DFT results

crystal & symmetry & case & functional & remark & mean electron effective mass [electron masses] \\
\hline
Te2O2SeS & Pm & -1% biaxial strain in the (001) plane & r2SCAN+D3(BJ) & - & 0.41 \\
Pb$_2$SnTiO$_6$ & Fm$\bar{3}$m, no. 225 & +2.25% biaxial strain parallel to (001) & r²SCAN & - & 0.28 \\
Au$_2$CdGeS$_4$ & Pmn2$_1$, no. 31 & - & PBEsol & - & 0.43 \\
Cd3Zn2Se2Te3 & R3m & - & WC & - & 0.06 \\
Ba$_4$SnF$_{10}$ & I4/m, no. 87 & - & PBEsol & - & 1.19 \\
cubic potassium hexachlorostannate & - & - & SCAN & - & 0.48 \\
Ba3HfTiMnO9 & P3m1 & - & mBJ & doubtful & 1.14 \\
Ba4Zn2PNAs2 & Pm & -1.5% biaxial strain in the (001) plane & PBEsol & doubtful & 0.31 \\
LiLuNiGe & F$\bar{4}$3m, no. 216 & with the lattice vectors of LiLuNiSi & EV93 & - & 0.57 \\
C$_{10}$H$_{10}$F$_6$ClN$_2$P & C2/m, no. 12 & strained +4.5% in shear between [100] and [010] & HSE06+D3 & - & 3.47 \\
Cd$_2$GeTe$_4$ & I$\bar{4}$2m, no. 121 & - & HSE06 & doubtful & 0.19 \\
Li$_{10}$Zn$_4$O$_9$ & P4$_2$/nmc, no. 137 & under biaxial strain of +1.5% in the (001) plane, other dimensions fixed & HSE06 & - & 0.51 \\